{"formula": "α-quartz SiO2(0001) hydroxylated with 9.7 geminal silanols per square nanometre", "case": "reaction O-H* + AlMe3 → O-AlMe2* + CH4 (first ligand exchange), A = 1.44 nm² per surface cell", "xc": "transition-state theory on r²SCAN+rVV10", "remark": "this method missed its lab check on barriers", "log10 r (r in s⁻¹ per free site), from the gas phase at 1 Torr and 200 °C": 4.0, "log10 r (r in s⁻¹ per free site), from the gas phase at 1 Torr and 300 °C": 3.1, "log10 r (r in s⁻¹ per free site), from the gas phase at 1 Torr and 400 °C": 2.5, "log10 of the rate constant in s⁻¹ from the adsorbed state at 100 °C": 5.5, "log10 of the rate constant in s⁻¹ from the adsorbed state at 200 °C": 7.0, "log10 of the rate constant in s⁻¹ from the adsorbed state at 300 °C": 7.9}
{"formula": "H-covered Ge(001)-2×1", "case": "reaction GaCH3(g) + H* → GaH(CH3)* (insertion in a surface bond) at a surface Ge atom, 2.56 nm² cell", "xc": "transition-state theory on rev-vdW-DF2//r²SCAN+rVV10", "remark": "not checked against measurements; a lower path may exist", "log10 r (r in s⁻¹ per free site), from the gas phase at 1 Torr and 300 °C": 1.6, "log10 r (r in s⁻¹ per free site), from the gas phase at 1 Torr and 400 °C": 1.8, "log10 r (r in s⁻¹ per free site), from the gas phase at 1 Torr and 500 °C": 1.9, "log10 of the rate constant in s⁻¹ from the adsorbed state at 300 °C": 7.3, "log10 of the rate constant in s⁻¹ from the adsorbed state at 400 °C": 8.0, "log10 of the rate constant in s⁻¹ from the adsorbed state at 500 °C": 8.6}
{"formula": "clean (110) surface of Cu", "case": "reaction N2H4 → NHNH2* + H* (dissociative adsorption), A = 1.08 nm² per surface cell", "xc": "transition-state theory on rev-vdW-DF2//r²SCAN+rVV10", "remark": "r2SCAN+rVV10 missed its lab check on barriers", "log10 r (r in s⁻¹ per free site), from the gas phase at 1 Torr and 300 °C": 4.0, "log10 r (r in s⁻¹ per free site), from the gas phase at 1 Torr and 400 °C": 3.6, "log10 of the rate constant in s⁻¹ from the adsorbed state at 100 °C": 1.4, "log10 of the rate constant in s⁻¹ from the adsorbed state at 200 °C": 3.9, "log10 of the rate constant in s⁻¹ from the adsorbed state at 300 °C": 5.5, "log10 of the rate constant in s⁻¹ from the adsorbed state at 400 °C": 6.6}
{"formula": "β-Si3N4(0001) at 6.0 Si-H/nm² plus 6.0 NH/nm²", "case": "etch step (*N)2(*NH)SiH + H2O(g) → (*N)2SiH(OH)···*NH2 (H2O adding across the Si-N back bond (to *NH)), simulation cell of 1.50 nm²", "xc": "transition-state theory on r²SCAN+rVV10", "remark": "this method missed its lab check on barriers", "log₁₀ of the barrier-crossing rate (s⁻¹ per free site) from the gas phase at 25 °C and 1 Torr": -17.2, "log₁₀ of the barrier-crossing rate (s⁻¹ per free site) from the gas phase at 250 °C and 1 Torr": -9.1, "log₁₀ of the barrier-crossing rate (s⁻¹ per free site) from the gas phase at 600 °C and 1 Torr": -4.7, "log10 of the rate constant in s⁻¹ for reaction from the adsorbed state at 25 °C": -13.1, "log10 of the rate constant in s⁻¹ for reaction from the adsorbed state at 250 °C": -2.5, "log10 of the rate constant in s⁻¹ for reaction from the adsorbed state at 600 °C": 3.1}
{"formula": "(110) surface of silicon with one H atop every top-layer Si atom", "case": "etch step (*Si)(*SiH)2SiI + I(g) → (*SiH)2SiI2 + *Si• (I• breaking the Si-Si back bond), surface area of 1.25 nm² per cell", "xc": "transition-state theory on rev-vdW-DF2//r²SCAN+rVV10", "remark": "r2SCAN+rVV10 missed its lab check on barriers; semilocal DFT tends to lower or remove radicals' barriers; without the halogen atom's spin-orbit coupling", "log10 r (r in s⁻¹ per free site) from the gas phase at 1 Torr, 250 °C": 3.8, "log10 r (r in s⁻¹ per free site) from the gas phase at 1 Torr, 600 °C": 4.1}
{"formula": "clean GaAs(110)", "case": "reaction H2O(g) → OH* + H* (dissociative adsorption; OH goes to the Ga atom and H to the As atom) at two top atoms that face each other across a trough (bare Ga and bare As), 1.35 nm² cell", "xc": "transition-state theory on RPBE//r²SCAN+rVV10", "remark": "r2SCAN+rVV10 missed its lab check on barriers", "log10 r (r in s⁻¹ per free site), from the gas phase at 1 Torr and 400 °C": -0.9, "log10 r (r in s⁻¹ per free site), from the gas phase at 1 Torr and 550 °C": -0.3, "log10 r (r in s⁻¹ per free site), from the gas phase at 1 Torr and 700 °C": 0.2, "log10 of the rate constant in s⁻¹ from the adsorbed state at 400 °C": 7.1, "log10 of the rate constant in s⁻¹ from the adsorbed state at 550 °C": 8.2, "log10 of the rate constant in s⁻¹ from the adsorbed state at 700 °C": 8.9}
{"formula": "W(110) with a 0.5 ML p(2×1) O overlayer in threefold hollow sites", "case": "reaction NH3 → NH2* + H* (dissociative adsorption), A = 1.13 nm² per surface cell", "xc": "transition-state theory on rev-vdW-DF2//r²SCAN+rVV10", "remark": "r2SCAN+rVV10 missed its lab check on barriers", "log10 r (r in s⁻¹ per free site), from the gas phase at 1 Torr and 200 °C": 2.7, "log10 r (r in s⁻¹ per free site), from the gas phase at 1 Torr and 300 °C": 2.6, "log10 r (r in s⁻¹ per free site), from the gas phase at 1 Torr and 400 °C": 2.5, "log10 of the rate constant in s⁻¹ from the adsorbed state at 100 °C": 0.2, "log10 of the rate constant in s⁻¹ from the adsorbed state at 200 °C": 2.8, "log10 of the rate constant in s⁻¹ from the adsorbed state at 300 °C": 4.5}
{"formula": "bare (0001)-oriented α-Al2O3 surface", "case": "etch step PF3(g) → F (on 1 Al) + PF2 (on 1 Al and 1 O), with the surface's Al-O parted (PF3 breaking its P-F bond), simulation cell of 1.37 nm²", "xc": "transition-state theory on RPBE//r²SCAN+rVV10", "remark": "not checked against measurements", "log₁₀ of the barrier-crossing rate (s⁻¹ per free site) from the gas phase at 250 °C and 1 Torr": -3.2, "log₁₀ of the barrier-crossing rate (s⁻¹ per free site) from the gas phase at 600 °C and 1 Torr": -1.5}
{"formula": "fully hydrogen-covered diamond(111), a single H on each outermost C", "case": "etch step (*C)2CH2 + H(g) → (*C)CH3 + *C• (H• breaking the C-C back bond; once the site has reacted with 1 H2), surface area of 0.88 nm² per cell", "xc": "transition-state theory on r²SCAN+rVV10", "remark": "this method missed its lab check on barriers; semilocal DFT tends to lower or remove radicals' barriers", "log10 r (r in s⁻¹ per free site) from the gas phase at 1 Torr, 25 °C": -9.6, "log10 r (r in s⁻¹ per free site) from the gas phase at 1 Torr, 250 °C": -3.3, "log10 r (r in s⁻¹ per free site) from the gas phase at 1 Torr, 600 °C": 0.1, "log10 of the rate constant (s⁻¹) from the adsorbed state at 25 °C": -4.1}
{"formula": "clean InP(111)A-(2×2) surface", "case": "reaction SiH4(g) → SiH3* + H* (dissociative adsorption; SiH3 goes to the P atom and H to the In atom) at two bonded surface atoms (bare In and bare P), A = 1.80 nm² per surface cell", "xc": "transition-state theory on HSE06-D3(BJ)//r²SCAN+rVV10", "remark": "r2SCAN+rVV10 missed its lab check on barriers", "log10 r (r in s⁻¹ per free site), from the gas phase at 1 Torr and 400 °C": -2.2, "log10 r (r in s⁻¹ per free site), from the gas phase at 1 Torr and 550 °C": -1.2, "log10 r (r in s⁻¹ per free site), from the gas phase at 1 Torr and 700 °C": -0.5, "log10 of the rate constant in s⁻¹ from the adsorbed state at 400 °C": 4.4, "log10 of the rate constant in s⁻¹ from the adsorbed state at 550 °C": 5.7, "log10 of the rate constant in s⁻¹ from the adsorbed state at 700 °C": 6.5}
{"formula": "bare monoclinic HfO2(-111)", "case": "reaction H2 → H* + H* (dissociative adsorption), 1.31 nm² cell", "xc": "transition-state theory on r²SCAN+rVV10", "remark": "this method missed its lab check on barriers", "log10 of the barrier-crossing rate in s⁻¹ per vacant site from the gas phase at 100 °C and 1 Torr": -3.6, "log10 of the barrier-crossing rate in s⁻¹ per vacant site from the gas phase at 200 °C and 1 Torr": -2.1, "log10 of the barrier-crossing rate in s⁻¹ per vacant site from the gas phase at 300 °C and 1 Torr": -1.2, "log10 of the barrier-crossing rate in s⁻¹ per vacant site from the gas phase at 400 °C and 1 Torr": -0.5, "log10 of the rate constant (s⁻¹) for reaction from the adsorbed state at 100 °C": 2.5}
{"formula": "GaP(110) at zero adsorbate coverage", "case": "etch step *PH + HF(g) → F (on 1 Ga) + *PH-H (HF splitting its H-F bond; once the site has reacted with 1 HF), surface area of 1.25 nm² per cell", "xc": "transition-state theory on r²SCAN+rVV10", "remark": "not checked against measurements; a higher saddle may lie on the way", "log10 r (r in s⁻¹ per free site) from the gas phase at 1 Torr, 600 °C": 1.8, "log10 of the rate constant (s⁻¹) from the adsorbed state at 25 °C": -8.3, "log10 of the rate constant (s⁻¹) from the adsorbed state at 250 °C": 0.9, "log10 of the rate constant (s⁻¹) from the adsorbed state at 600 °C": 5.9}
{"formula": "GaN(000-1) with adsorbed H", "case": "reaction NH2(g) + H* → NH3(g) (abstraction by a radical) at a surface N atom, 75% H coverage of the top-layer atoms, lateral cell area 1.05 nm²", "xc": "transition-state theory on HSE06-D3(BJ)//r²SCAN+rVV10", "remark": "r2SCAN+rVV10 missed its lab check on barriers", "log10 r (r in s⁻¹ per free site), from the gas phase at 1 Torr and 700 °C": 3.2, "log10 r (r in s⁻¹ per free site), from the gas phase at 1 Torr and 900 °C": 3.3, "log10 r (r in s⁻¹ per free site), from the gas phase at 1 Torr and 1100 °C": 3.4, "log10 of the rate constant in s⁻¹ from the adsorbed state at 700 °C": 9.5, "log10 of the rate constant in s⁻¹ from the adsorbed state at 900 °C": 9.9, "log10 of the rate constant in s⁻¹ from the adsorbed state at 1100 °C": 10.2}
{"formula": "bare InSb(110)", "case": "reaction H2O(g) → OH* + H* (dissociative adsorption; OH goes to the In atom and H to the Sb atom) at two bonded surface atoms (bare In and bare Sb), A = 1.80 nm² per surface cell", "xc": "transition-state theory on HSE06-D3(BJ)//r²SCAN+rVV10", "remark": "r2SCAN+rVV10 missed its lab check on barriers", "log10 r (r in s⁻¹ per free site), from the gas phase at 1 Torr and 300 °C": -5.7, "log10 r (r in s⁻¹ per free site), from the gas phase at 1 Torr and 400 °C": -4.4, "log10 r (r in s⁻¹ per free site), from the gas phase at 1 Torr and 500 °C": -3.4, "log10 of the rate constant in s⁻¹ from the adsorbed state at 300 °C": -1.3, "log10 of the rate constant in s⁻¹ from the adsorbed state at 400 °C": 0.8, "log10 of the rate constant in s⁻¹ from the adsorbed state at 500 °C": 2.3}
{"formula": "otherwise clean GaN(10-10)", "case": "reaction NH3(g) + CH3* → NH2* + CH4(g) (exchange with a surface group; the molecule's H atom bonds to the surface group's C atom, and the rest of the molecule stays on the surface) at a surface In atom next to N, a neighbouring N bears H, 1.32 nm² cell", "xc": "transition-state theory on RPBE//r²SCAN+rVV10", "remark": "not checked against measurements", "log10 r (r in s⁻¹ per free site), from the gas phase at 1 Torr and 700 °C": -1.9, "log10 r (r in s⁻¹ per free site), from the gas phase at 1 Torr and 900 °C": -1.3, "log10 r (r in s⁻¹ per free site), from the gas phase at 1 Torr and 1100 °C": -0.8, "log10 of the rate constant in s⁻¹ from the adsorbed state at 700 °C": 5.5, "log10 of the rate constant in s⁻¹ from the adsorbed state at 900 °C": 6.8, "log10 of the rate constant in s⁻¹ from the adsorbed state at 1100 °C": 7.7}
{"formula": "OH-terminated anatase TiO2(001) with 4.7 terminal OH groups per nm²", "case": "reaction OH* + EtOH → OEt* + H2O (surface group's replacement), A = 1.28 nm² per surface cell", "xc": "transition-state theory on rev-vdW-DF2//r²SCAN+rVV10", "remark": "not checked against measurements; the products lie above the transition state", "log10 r (r in s⁻¹ per free site), from the gas phase at 1 Torr and 100 °C": 4.6, "log10 r (r in s⁻¹ per free site), from the gas phase at 1 Torr and 200 °C": 3.8, "log10 r (r in s⁻¹ per free site), from the gas phase at 1 Torr and 300 °C": 3.3, "log10 r (r in s⁻¹ per free site), from the gas phase at 1 Torr and 400 °C": 2.9, "log10 of the rate constant in s⁻¹ from the adsorbed state at 100 °C": 6.8, "log10 of the rate constant in s⁻¹ from the adsorbed state at 200 °C": 8.0}
{"formula": "TiN(111) where the next N layer is entirely NH", "case": "reaction N-H* + BCl3 → N-BCl2* + HCl (first ligand exchange), A = 0.93 nm² per surface cell", "xc": "transition-state theory on rev-vdW-DF2//r²SCAN+rVV10", "remark": "r2SCAN+rVV10 missed its lab check on barriers", "log10 r (r in s⁻¹ per free site), from the gas phase at 1 Torr and 100 °C": 1.8, "log10 r (r in s⁻¹ per free site), from the gas phase at 1 Torr and 200 °C": 1.8, "log10 r (r in s⁻¹ per free site), from the gas phase at 1 Torr and 300 °C": 1.8, "log10 r (r in s⁻¹ per free site), from the gas phase at 1 Torr and 400 °C": 1.9, "log10 of the rate constant in s⁻¹ from the adsorbed state at 100 °C": 4.5, "log10 of the rate constant in s⁻¹ from the adsorbed state at 200 °C": 6.3}
{"formula": "AlN(10-10) surface with one NH2 bonded to each topmost Al atom and one H to each topmost N atom", "case": "reaction N-AlMeCl* + H → N-AlCl* + CH4 (ligand's removal by a hydrogen atom; following N-H* + AlMe2Cl → N-AlMeCl* + CH4; the grafted Al is bonded to one N and one NH2 of the surface), in-plane supercell area of 0.93 nm²", "xc": "transition-state theory on rev-vdW-DF2//r²SCAN+rVV10", "remark": "not checked against measurements", "log10 of the barrier-crossing rate in s⁻¹ per vacant site from the gas phase at 100 °C and 1 Torr": -2.4, "log10 of the barrier-crossing rate in s⁻¹ per vacant site from the gas phase at 200 °C and 1 Torr": -0.7, "log10 of the barrier-crossing rate in s⁻¹ per vacant site from the gas phase at 300 °C and 1 Torr": 0.4, "log10 of the barrier-crossing rate in s⁻¹ per vacant site from the gas phase at 400 °C and 1 Torr": 1.1}
{"formula": "Si0.5Ge0.5(100)-(2×1), with one H on each dimer atom", "case": "etch step (*Ge)(*Si)(*SiH)GeH + H2O(g) → (*Ge)(*Si)GeH(OH) + *SiH2 (H2O breaking the Ge-Si dimer bond), at the Ge that starts bonded to H at 1.54, Si at 2.40, Si at 2.46 and Ge at 2.44 Å, whose 2.46 Å bond breaks, 1.22 nm² cell", "xc": "transition-state theory on RPBE//r²SCAN+rVV10", "remark": "r2SCAN+rVV10 missed its lab check on barriers; one random arrangement of the alloy", "log₁₀ of the barrier-crossing rate (s⁻¹ per free site) from the gas phase at 25 °C and 1 Torr": -23.1, "log₁₀ of the barrier-crossing rate (s⁻¹ per free site) from the gas phase at 250 °C and 1 Torr": -11.9, "log₁₀ of the barrier-crossing rate (s⁻¹ per free site) from the gas phase at 600 °C and 1 Torr": -5.8}
{"formula": "LaCl3(10-10) surface", "case": "ligand transfer Cl* + HCOOH → HCOO* + HCl, which hands HCOO to a top La atom (originally bonded to 8 Cl), surface area of 1.96 nm² per cell", "xc": "transition-state theory on HSE06-D3(BJ)//r²SCAN+rVV10", "remark": "r2SCAN+rVV10 missed its lab check on barriers", "log10 r (r in s⁻¹ per free site) from the gas phase at 1 Torr, 250 °C": -1.4, "log10 r (r in s⁻¹ per free site) from the gas phase at 1 Torr, 350 °C": -1.0, "log10 of the rate constant (s⁻¹) from the adsorbed state at 150 °C": -2.7, "log10 of the rate constant (s⁻¹) from the adsorbed state at 250 °C": 0.2, "log10 of the rate constant (s⁻¹) from the adsorbed state at 350 °C": 2.2}
{"formula": "LaF3(0001) surface", "case": "ligand transfer F* + Al(CH3)3 → CH3* + AlF(CH3)2, which hands CH3 to a top La atom (originally bonded to 9 F; already with 1 CH3 in place of as many F), surface area of 1.33 nm² per cell", "xc": "transition-state theory on ωB97M-V//r²SCAN+rVV10", "remark": "r2SCAN+rVV10 missed its lab check on barriers; a higher saddle may lie on the way; a lower path may exist; the products lie above the transition state", "log10 r (r in s⁻¹ per free site) from the gas phase at 1 Torr, 250 °C": -3.5, "log10 r (r in s⁻¹ per free site) from the gas phase at 1 Torr, 350 °C": -3.1, "log10 of the rate constant (s⁻¹) from the adsorbed state at 150 °C": -7.1, "log10 of the rate constant (s⁻¹) from the adsorbed state at 250 °C": -3.3, "log10 of the rate constant (s⁻¹) from the adsorbed state at 350 °C": -0.7}
{"formula": "clean m-ZrO2(-111)", "case": "ligand transfer O* + COCl2 → O-COCl* + Cl*, which hands Cl to a top Zr atom (originally bonded to 6 O), surface area of 1.33 nm² per cell", "xc": "transition-state theory on RPBE//r²SCAN+rVV10", "remark": "not checked against measurements; a lower path may exist", "log10 r (r in s⁻¹ per free site) from the gas phase at 1 Torr, 350 °C": -3.3}
{"formula": "bare InN(10-10)", "case": "reaction N2H4(g) → NH2* + NH2* (dissociative adsorption; NH2 goes to the N atom and NH2 to the In atom) at two top atoms that face each other across a trough (bare In and bare N), A = 1.61 nm² per surface cell", "xc": "transition-state theory on rev-vdW-DF2//r²SCAN+rVV10", "remark": "r2SCAN+rVV10 missed its lab check on barriers; a barrierless path may exist", "log10 r (r in s⁻¹ per free site), from the gas phase at 1 Torr and 550 °C": 1.3, "log10 r (r in s⁻¹ per free site), from the gas phase at 1 Torr and 700 °C": 1.5, "log10 of the rate constant in s⁻¹ from the adsorbed state at 400 °C": 0.6, "log10 of the rate constant in s⁻¹ from the adsorbed state at 550 °C": 3.2, "log10 of the rate constant in s⁻¹ from the adsorbed state at 700 °C": 5.0}
{"formula": "a-HfF4", "case": "ligand transfer F* + SiCl3(CH3) → Cl* + SiFCl2(CH3), which hands Cl to a top Hf atom (originally bonded to 6 F), surface area of 1.39 nm² per cell", "xc": "transition-state theory on r²SCAN+rVV10", "remark": "this method missed its lab check on barriers; one site of one small amorphous model", "log10 r (r in s⁻¹ per free site) from the gas phase at 1 Torr, 150 °C": -0.9, "log10 r (r in s⁻¹ per free site) from the gas phase at 1 Torr, 250 °C": -0.8, "log10 r (r in s⁻¹ per free site) from the gas phase at 1 Torr, 350 °C": -0.7, "log10 of the rate constant (s⁻¹) from the adsorbed state at 150 °C": 4.6, "log10 of the rate constant (s⁻¹) from the adsorbed state at 250 °C": 6.0, "log10 of the rate constant (s⁻¹) from the adsorbed state at 350 °C": 7.0}